Computed values

Pd2CuIn4 (space group R-3m), neutral missing In atom (VIn) (6-fold site), 28-atom supercell, referenced to the pure elements by PET-OMAD-S (machine-learned potential) => energy of formation 2.14 eV
vanadium dibromide (space group P-3m1), neutral missing Br atom (Va_{Br}), V-rich environment, 27 atoms per supercell by r²SCAN+rVV10 (remark: not the ground state) => energy of formation 1.95 eV
In4NAs3 (space group P21), neutral In vacancy (site 2 of 4), 32-atom cell, from the pure elements by HSE (remark: doubtful: it includes the strain energy of another functional's geometry) => energy of formation 2.05 eV
YScSb2 (space group P-3m1), neutral missing Y atom (VY), 36-atom supercell, referenced to the pure elements by LDA (remark: doubtful: it includes the strain energy of another functional's geometry) => energy of formation 4.65 eV
GaAl2PSb2 (space group P3m1), neutral Ga interstitial (Ga_{i}), 54-atom supercell, referenced to the pure elements by r²SCAN+SOC (remark: doubtful: it includes the strain energy of another functional's geometry) => energy of formation 1.77 eV
Cd3STe2 (space group P3m1), neutral missing Cd atom (VCd) (site 6 of 6), 48-atom supercell, referenced to the pure elements by HSE (remark: doubtful: it includes the strain energy of another functional's geometry) => energy of formation 3.75 eV
CaCo2SiGe (space group I4mm), neutral missing Ge atom (VGe), 25-atom supercell, referenced to the pure elements by LDA (remark: doubtful: it includes the strain energy of another functional's geometry) => energy of formation 3.64 eV
ZrIrGa5 (space group P4/mmm), neutral missing Ir atom (VIr), 28-atom supercell, referenced to the pure elements by r²SCAN+SOC => energy of formation 1.98 eV
Sc3In2AlN6 (space group P-3m1), neutral Al-on-Sc antisite defect (AlSc) (site 1 of 2), 36-atom supercell, referenced to the pure elements by LDA (remark: doubtful: it includes the strain energy of another functional's geometry) => energy of formation 2.34 eV
TaW5Mo2 (space group I4/mmm), neutral Mo-on-Ta antisite, 32-atom cell, from the pure elements by PET-OMat-S (machine-learned potential) => energy of formation 0.26 eV
InMnGaF6 (space group P312), neutral interstitial H atom (H_{i}), 27-atom supercell, referenced to the pure elements by r²SCAN => energy of formation 2.12 eV
WMnPd14 (space group P4/mmm), neutral missing Pd atom (VPd) (site 3 of 5), 32-atom supercell, referenced to the pure elements by r²SCAN => energy of formation 1.67 eV
Cd3Hg2Te5 (space group Cm), neutral missing Hg atom (VHg) (site 1 of 2), 30-atom supercell, referenced to the pure elements by SOGGA (remark: doubtful: it includes the strain energy of another functional's geometry) => energy of formation 1.99 eV
Hf4TaC5 (space group R-3m), neutral Ta-on-Hf antisite defect (TaHf) (site 1 of 2), 30-atom supercell, referenced to the pure elements by r²SCAN (remark: doubtful) => energy of formation 0.66 eV
CaMg14Zr (space group P4/mmm), neutral Ca-on-Mg antisite defect (CaMg) (site 4 of 5), 32-atom supercell, referenced to the pure elements by LDA (remark: doubtful: it includes the strain energy of another functional's geometry) => energy of formation 0.08 eV
In2AlP3 (space group P21), neutral missing In atom (VIn) (site 1 of 2), 24-atom supercell, referenced to the pure elements by r²SCAN (remark: doubtful: it includes the strain energy of another functional's geometry) => energy of formation 4.56 eV